* Cd2Zn2TeSe3(11-1) surface [C2], CdSe termination above ZnSe, from the bulk band edges: r2SCAN+rVV10 E_vac − E_VBM 5.7 eV
* BaLa2Cr2TiO9(110) surface [Cmmm], CrO2 termination above La, from the bulk band edges: r2SCAN+U E_vac − E_VBM 5.0 eV